[PBE0@PBE] GeBi3SbTe7 in P3m1, +2.4% uniaxial strain along [11-20] (remark: doubtful: the step to a band edge, which was taken from another method's bands, may not hold here): calculated band gap = 0.90 eV
[MACE-MPA-0+D3(BJ) (machine-learned potential)] BiSb3SeTe5 in R3m: shear modulus (Hill average) = 18.11 GPa, Young's modulus (Hill average) = 46.73 GPa, elastic constant C11 = 69.56 GPa, elastic constant C12 = 23.10 GPa, elastic constant C13 = 28.21 GPa, elastic constant C33 = 42.72 GPa
[DFT (PBEsol)] InCuSc2O4 in P-6m2: lowest optical phonon at the zone centre (negative if imaginary) = 38.49 cm⁻¹
[SevenNet-0 (machine-learned potential)] W2GeSi3 in Cmmm, uniaxial strain ∥ [100]: -3%, transverse dimensions constant: lowest optical phonon at the zone centre (negative if imaginary) = 74.81 cm⁻¹
[DFT (PBEsol)] NaLiCu2O2 in Immm: calculated smallest direct gap = 1.558 eV
[DFT (r2SCAN)] Ge4S2SeTe in Pm (remark: doubtful: it includes the strain energy of another functional's geometry): energy of formation = -0.16 eV per atom
[DFT (r2SCAN)] K2AgSbF6 in Fm-3m: density = 3.766 g/cm³, mean distance to the nearest neighbour = 2.392 Å, lattice constant a = 9.061 Å, mean distance from the F site to its 2 nearest neighbours = 2.265 Å
[DFT (PBE)] Zn3SeTe2 in Cmc2_1, +1.5% (001) biaxial strain: volume = 27.9 Å³ per atom